DFT results

SrF2(111) slab, reaction Sr(py)2* + 2 F* → Sr vacancy + SrF2(py)2(g) (py = pyridine) at a top Sr atom (originally bonded to 7 F), 1.29 nm² supercell by RPBE//r2SCAN+rVV10 (remark: not checked against measurements; a state may be metastable; crowded by its periodic images) -> energy to desorb the etch product 3.20 eV
InF3(01-12) slab, reaction In(tfac)2* + F* → In vacancy + InF(tfac)2(g) (tfac = trifluoroacetylacetonate) at a top In atom (originally bonded to 6 F), 1.17 nm² supercell by RPBE//r2SCAN+rVV10 (remark: not checked against measurements; a state may be metastable) -> energy to desorb the etch product 0.89 eV